Calculations on a hydroxyl's H at interstitial H (charge +1) in amorphous InGaZnO4 of low density (5.24 g/cm³) with HSE06 on r2SCAN geometries (remark: such values missed their lab check, which had only other elements; a learned potential made the glass; some sites aren't minima in HSE06; some sites include a lasting rearrangement of the glass) yield a site-averaged ²H NMR quadrupolar coupling magnitude C_Q (31 sites) of 0.265 MHz, a min abs(C_Q) for ²H over 31 sites of 0.183 MHz, a maximum magnitude of the ²H quadrupolar coupling constant C_Q over 31 sites of 0.305 MHz, a spread (1 s.d.) in the absolute value of the nuclear quadrupole coupling constant C_Q of ²H among 31 sites of 0.033 MHz, a ²H nuclear quadrupole coupling constant C_Q for H on O coordinated to 1 Ga and 1 Zn (mean absolute value, 5 sites) of 0.245 MHz and a size of the quadrupole coupling C_Q of ²H (mean over the 4 sites where its O is bonded to 2 In) of 0.253 MHz.